Computed values

HSE gives the Al(Si)-C(Si) complex in α-quartz silica in P3_221 (charge +1, spin 1, about C1 symmetry, nucleus: O with 1 Si at 1.66 Å, with the most spin) a net p spin on the atom (in its PAW sphere) of 0.720 electrons.
HSE gives the In(Hf) defect in monoclinic hafnium oxide (charge 0, spin 1/2, about C1 symmetry, nucleus: O with 2 Hf at 2.03 to 2.08 Å and 1 In at 2.09 Å, 2.72 Å from the atom with the most spin) (remark: a lower, rearranged state exists) a net p spin on the atom (in its PAW sphere) of 0.027 electrons.
HSE predicts that the v(Al) defect in theta-alumina (charge -1, spin 1, on the Al site with 4 O at a mean 1.77 Å, about C2h symmetry, nucleus: O with 4 Al at 1.80 to 2.05 Å, 2.62 Å from the atom with the most spin, mean of 4 alike) has a net p spin on the atom (in its PAW sphere) of 0.026 electrons.
HSE predicts that the N(i) defect in beta-silicon nitride (charge 0, spin 1/2, about Cs symmetry, nucleus: N with 3 Si at 1.71 to 1.74 Å, 3.7 Å from the atom with the most spin, mean of 2 alike) has a net p spin on the atom (in its PAW sphere) of 0.014 electrons.
HSE gives Si on Ga's site next to Zn on Ga's site in InGaZnO4 in P2/m (Ga and Zn ordered in rows, charge +1, spin 1/2, about C1 symmetry, nucleus: O with 1 Zn at 1.97 Å and 3 In at 2.16 to 2.18 Å, 2.88 Å from the atom with the most spin) a net p spin on the atom (in its PAW sphere) of 0.035 electrons.
HSE gives the v(Ga) defect in beta-gallium oxide (charge -1, spin 1, on the Ga site with 4 O at a mean 1.84 Å, about C2h symmetry, nucleus: O with 2 Ga at 1.97 to 1.98 Å, with the most spin, mean of 2 alike) a net p spin on the atom (in its PAW sphere) of 0.733 electrons.